Simulation summary

- Na2TlBC2 in P-6m2: PET-MAD-S 1.6 (machine-learned potential) energy of formation 1.07 eV per atom
- TiGeCSi in P3m1: DFT (PBEsol) energy of formation -0.01 eV per atom